Q: What does r2SCAN give for Al<sub>4</sub>NiPtAgCo (Pmmm, no. 47)?
A: The magnetization M is 0.15 μ_B/atom.

Q: What does PBE0 give for Pb<sub>2</sub>FeMn<sub>3</sub>F<sub>12</sub> (C2, no. 5)?
A: The magnetization M is 1.06 μ_B/atom.